First-principles data

With DFT (r2SCAN), we obtain for the (010) surface of ordered Zr0.5Ti0.5N (space group Pmmn) (6.6 Å slab) a density of electronic states g(E) within roughly 0.2 eV on either side of the Fermi level of 0.359 states/eV per atom.

With PBE+D3(BJ), we obtain for NbSTe (space group R3m) a density of electronic states g(E) within roughly 0.2 eV on either side of the Fermi level of 0.825 states/eV per atom and an average vF of 3.296 10⁵ m/s.